Computed values

HSE06 ΔSCF on r²SCAN geometries gives the F-Ge pair (F_O–Ge_Zr) in monoclinic zirconium(IV) oxide (space group No. 14) (charge -1, on the O site with 3 Zr at 2.05 to 2.16 Å, atom: Ge with 4 O at 1.93 to 2.39 Å and 1 F at 2.38 Å, part of the defect) (remark: such values missed their lab check) a Ge 2p core-level binding energy shift relative to substitutional Ge on the Zr site in charge state 0 of -1.78 eV.
HSE06 ΔSCF on r²SCAN geometries gives interstitial Ge in diamond cubic Si (space group Fd-3m) (charge 0, atom: Ge with 7 Si at 2.37 to 2.91 Å, part of the defect) (remark: such values missed their lab check; one k-point can split like atoms by about 0.3 eV) a Ge 2p core-level binding energy shift relative to substitutional Ge on the Si site in charge state 0 of 0.00 eV.